| Crystal | Symmetry | System | Functional | Remark | Result |
|---|---|---|---|---|---|
| alpha-MoB2 | P6/mmm | Zr substituting for Mo, 25% Zr | r²SCAN+D3(BJ) | - | density of states within about 0.4 eV of the Fermi level 0.379 states/eV per atom |
| InSe2 | - | neutral In vacancy in a sheet, 24-atom cell | DFT (LDA) | doubtful | work function 5.47 eV |